When the (101) surface of InGaSb2 (I-42d) (ending in half a plane of Sb over Ga) is calculated with r2SCAN+rVV10, the average surface stress (fxx + fyy)/2 (positive in tension) is 1.3 N/m.